orthorhombic La5 Mn3 N8 in Cmcm, orthorhombic by DFT (r2SCAN) → volume 15.1 A^3/atom
monoclinic Ag1 Nb1 O5 Ti1 in Cm, monoclinic by DFT (r2SCAN) → density ρ 5.39 g/cm3, E<sub>compound</sub> − E<sub>competing</sub> phases 40 meV atom⁻¹, cohesion energy 6.04 eV per atom
trigonal Bi1 Ge1 in P-3m1, trigonal by r2SCAN+rVV10 → density ρ 7.59 g/cm3, cohesion energy 3.14 eV per atom, electronic DOS g(E<sub>F</sub>) 0.093 per eV per atom
monoclinic O4 Zn2 Zr1 in Pc, monoclinic by DFT (r2SCAN) → enthalpy of formation -2.50 eV per atom
Sc2S3 in C2/m by diffusion Monte Carlo on cohesion (with LDA's fixed nodes) → diffusion Monte Carlo cohesive energy 5.42 eV per atom [measured: Sc2S3 (Fddd): cohesive energy 5.71 eV per atom (heats of formation)]
Co2Te3 in C2/m, double counting: fixed, bands: pbesol, kelvin: 600 by PBEsol+DMFT at 600 K with a fixed double counting, paramagnetic → energy gap from paramagnetic DMFT 0.0 eV, mass enhancement m*/m from DFT+DMFT 1.98, DMFT-calculated electronic heat capacity coefficient per f.u. 12.1 mJ/(mol K²), largest long-lived local moment along one axis in paramagnetic DMFT 0.94 μB, largest equal-time local moment ⟨m_z²⟩^(1/2) from dynamical mean-field theory (DMFT) 1.58 μB
monoclinic O10 Y6 in C2/m, monoclinic by DFT (r2SCAN) → density ρ 5.43 g/cm3, cohesion energy 6.91 eV per atom
tetragonal iron phosphate in I4<sub>1</sub>/amd, tetragonal by r2SCAN+U → enthalpy of formation -2.13 eV per atom [measured: FePO4 (phase not stated): formation enthalpy -299.6 kcal/mol (298 K)]